First-principles data

r2SCAN predicts that Ti4AlGe6Si (I-4m2) has a nearest neighbours (Al–Ge) of 2.58 Å, a nearest neighbours (Ge–Ge) of 2.58 Å, a nearest neighbours (Ge–Si) of 2.58 Å and a nearest neighbours (Ti–Ge) of 2.62 Å.